| Crystal | Space group | Case | Method | Remark | Result |
|---|---|---|---|---|---|
| rhombohedral lanthanum aluminium oxide | No. 167 | interstitial hydrogen (H_{i}) diffusion, path: the lowest for long-range travel, charge +1 | r2SCAN | rough, as the host's stress is far from linear; a rival form or path lies close; an unconfirmed saddle; it may have changed its form; not checked against measurements | diffusion barrier for the most favourable orientation under uniaxial [100] loading, strain -1% 0.276 eV; diffusion barrier for the most favourable orientation under uniaxial [100] loading, strain +1% 0.199 eV |
| gas-phase reaction Ge(NMe2)4 + HF → GeF(NMe2)3 + HNMe2 | - | - | CCSD(T)//PBE0-D3(BJ) | not checked against measurements; the reactants first form a complex; the barrier from the reactants' complex may be much higher | single-step enthalpy barrier at 298 K from separated reactants 6.6 kJ/mol |
| aqueous oxidation of the Ge-Si bond of GeH-Si at a corner of a ten-atom cage cut from silicon and capped with H, as on a (111) face, with Si elsewhere (a cluster model of SiGe) by H2O2 | - | 3 more waters included explicitly, 1 mol dm⁻³ etchant, oxidation proceeds stepwise | ωB97M-V/SMD//B3LYP-D4 | this method missed its lab check; the change with temperature is unreliable; ωB97M-V's barriers for Ge and SiGe are far above those from measured etch rates | Gibbs free energy barrier at 80 °C (largest rise from the reactants or any preceding minimum) 136.9 kJ/mol; log₁₀(k_TST/s⁻¹) per bond (80 °C, [etchant] = 1 M) -7.4 |
| H loss from cyclo[C(CHC)CH(O)CHCHCHCH]* to the surface, giving cyclo[C(CHC)CH(O)CCHCHCH]* + H*, on Ru(10-15) | - | - | optB88-vdW//rev-vdW-DF2 | not checked against measurements | ΔrE for separately adsorbed species 0.52 eV |
| MeCHO adsorbed on hydroxylated anatase TiO2(001), with 4.7 terminal OH per nm² | - | coverage 0.78 per nm², intact | HSE06-D3//r2SCAN+rVV10 | not checked against measurements; the real surface's reconstruction is left out; at best metastable, as a reacted form is lower in r2SCAN+rVV10 | adsorption energy, defined as E(adsorbate/surface) − E(surface) − E(free adsorbate) -0.66 eV |
| elementary step NH3* + F* → NH2* + HF* on Al/Rh-terminated RhAl(110) | - | - | harmonic transition-state theory on rev-vdW-DF2 | this method missed its lab check on barriers; a lower minimum lies just before the saddle | log₁₀(k1/s⁻¹), forward step, per site with θ = 1 for each adsorbed reactant, T = 200 °C 1.0; log₁₀(k1/s⁻¹), forward step, per site with θ = 1 for each adsorbed reactant, T = 300 °C 2.8; log₁₀(k1/s⁻¹), forward step, per site with θ = 1 for each adsorbed reactant, T = 400 °C 4.1 |
| Al single atom on free-standing 1L h-BN with a four-atom vacancy cluster (one N plus three neighbours) whose 6 rim atoms are substituted by O | - | - | rev-vdW-DF2 on r2SCAN+rVV10 geometries | not checked against measurements | energy barrier for passing through the monolayer from the landing site 0.52 eV |
| permingeatite (Cu3SbSe4) | - | structure optimized with r2SCAN | LAK + Boltzmann transport with a constant relaxation time | the same calculation in r2SCAN missed its lab check on Hall coefficients for a constant mean free path | ordinary RH at 295 K (H ∥ a, low-field limit, negative if electron-like) 3.92 ×10⁻¹⁰ m³/C; low-field ordinary Hall coeff. (295 K, B ∥ c, n-type negative) -20.5 ×10⁻¹⁰ m³/C; orientationally averaged weak-field ordinary Hall coefficient at 295 K -4.23 ×10⁻¹⁰ m³/C |
| SrTiO3 | Pm-3m | cubic perovskite structure, in tension along [111], other stresses relaxed | r2SCAN | in r2SCAN the structure is unstable, or nearly so, even before it's strained; run without spin, though a magnetic state lies lower at the highest stress | length of the most stretched Sr–O bond at 42.5% tensile strain 3.552 Å; length of the most stretched Sr–O bond at 45% tensile strain 3.602 Å; length of the most stretched Sr–O bond at 47.5% tensile strain 3.653 Å; length of the most stretched Sr–O bond at 50% tensile strain 3.703 Å; length of the most stretched Sr–O bond at 52.5% tensile strain 3.753 Å; length of the most stretched Sr–O bond at 55% tensile strain 3.804 Å |
| anatase-type TiO2 doped with 2 Ti-site In and 2 O-site Cl per 8 formula units | - | lowest-energy configuration found, relaxed to zero stress, space group Cm | LDA | not checked against measurements; the anatase cell is probably only metastable | calculated Eg 2.79 eV |
| short-circuited Ru(0001)/Pca2_1-Hf0.5Zr0.5O2(111)/Ru(0001) heterostructure | - | 6 cation planes thick, ordered alloy, hcp Ru strained to fit the film, abrupt single-domain model, polarization counted from cubic fluorite, with 1 O added for each outermost cation at its top interface, polarized toward the top interface | LDA on r2SCAN+rVV10 geometries | not checked against measurements; includes any change in the interface's reconstruction | energy of the oxidized interface relative to the stoichiometric one (uncorrected, referenced to O2 at 0 K) -2.94 eV per O added |
| wurtzite Al0.75Sc0.25N with Ca on 2.08% of the cation sites and Si on 2.08% of the cation sites | - | stress-free, one quasi-random Al34Sc12SiCaN48 cell, single domain | PBEsol | not checked against measurements | elastic modulus C11 303 GPa; elastic modulus C12 142 GPa; elastic modulus C13 126 GPa; elastic modulus C33 228 GPa; elastic modulus C44 94 GPa |